Ga2AgAu4La (11-20) surface (space group No. 166), slab thickness = 11.1 Å / HSE06 hybrid DFT (remark: doubtful: it includes the strain energy of another functional's geometry) / surface energy 0.85 J/m²
AlZn2PdPt2Ti3 (space group No. 38) / MACE-MPA-0 (machine-learned potential) (remark: without LO-TO splitting) / highest zone-center phonon frequency 322 cm⁻¹
ZnAu3Y4 (space group No. 123), neutral gold vacancy (8-fold site), 32-atom simulation cell, with respect to the elemental phases / r2SCAN meta-GGA (remark: doubtful) / formation energy 2.06 eV
Sn2NbS6, antimony at the tin position in a sheet, 1 out of 8 / WC / density of states within about 0.4 eV of the Fermi level 0.211 states/eV per atom
CdTlF2Cl (space group No. 99) / r2SCAN+rVV10 / computed widest gap near the Fermi level 2.962 eV / computed gap between filled and empty levels 2.962 eV
KGaCr2O8 (space group C2/m), neutral Cr vacancy, 36-atom cell / GGA-PBEsol / net spin moment of the cell 2 μB / largest spin moment on one atom 0.825 μB
SnAu2Lu2 (101) surface (space group No. 136), slab thickness = 10.5 Å / GGA-PBEsol / computed band gap 0.00 eV
Ru3TaB (space group No. 221) / r2SCAN meta-GGA / lattice constant a 4.042 Å